Calculated properties

Bi4Se3(0001) grown on hexagonal CdSe(10-10) was studied in r2SCAN+rVV10, where its shortest interatomic distance across the interface equals 3.22 Å and its interfacial dipole shift equals -0.756 eV.

Within r2SCAN+rVV10 with HSE06 band edges, Im-3 IrAs3(100) on F-43m AlSb(100), fit 2 is found to have a band offset VBM(film) − VBM(substrate) of 0.783 eV and a band offset CBM(film) − CBM(substrate) of -0.0424 eV.

Within r2SCAN+rVV10, BiF3(010) grown on SnTe(100) is found to have a work per unit area to separate the interface into two free surfaces of 0.317 J m-2, a shortest interatomic distance across the interface of 2.85 Å and an interfacial dipole shift of -0.0138 eV.

the 1L-WSSe (S side down)/W(100) interface was studied in r2SCAN+rVV10, where its unrelaxed work of separation W_sep equals 1.98 J m-2, its interlayer distance equals 2.23 Å, its work function Φ of the contact equals 4.21 eV and its vacuum level shift on adding the 2D layer equals -0.376 eV.

the Pb/AlGaSb2(110) metal-semiconductor junction was studied in r2SCAN with HSE06 band edges (remark: this method failed a lab check: a barrier's change between two contacts on one III–V crystal; this method failed a lab check: a barrier's change between two nitrides or other such compounds on Si or Ge), where its n-type barrier height equals 0.666 eV and its p-type barrier height equals 0.182 eV.

Within r2SCAN+rVV10, HoS(100) grown on NbIr3(100), coincidence cell 2 is found to have a work per unit area to separate the interface into two free surfaces of 2.96 J m-2, a shortest interatomic distance across the interface of 2.44 Å and a contact potential difference Φ(film) − Φ(substrate) of -2.71 eV.

PdGa(110) grown on Cu(110), coincidence cell 3 was studied in r2SCAN+rVV10, where its work per unit area to separate the interface into two free surfaces equals 3.08 J m-2, its shortest interatomic distance across the interface equals 2.38 Å and its contact potential difference Φ(film) − Φ(substrate) equals 0.254 eV.

Within r2SCAN+rVV10, AlP(110) grown on InGaZnO4(11-20) is found to have a work per unit area to separate the interface into two free surfaces of 1.38 J m-2, a shortest interatomic distance across the interface of 1.71 Å and an interfacial dipole shift of 0.798 eV.